DFT results

We ran LDA on intermetallic NiSn(001) [Pnma] (8.7 Å thick) and found that its density of electronic states g(E) within roughly 0.2 eV on either side of the Fermi level is 0.601 states/eV per atom.
We ran LDA on the (110) surface of BSbO4 [I41/amd] (6.7 Å film) (remark: doubtful: it includes the strain energy of another functional's geometry) and found that its E_surf is 1.60 J/m^2.